Compound, Space group, Theory, Shear modulus [GPa], Young's modulus [GPa]
Y4SbSe3, R-3m, r²SCAN, 39, 101